First-principles data

[r2SCAN] Ag2Au3 (P4/m): unscreened free-carrier plasma energy ħω_p = 7.85 eV, lowest of the three principal unscreened plasma energies = 7.67 eV, localized surface plasmon resonance quality factor −ε_1/ε_2 at 633 nm = 6.7, solar energy absorption of an opaque layer = 17 %, T_lum (film thickness 10 nm) = 64 %, spectral width of the hyperbolic regime = 0.00 eV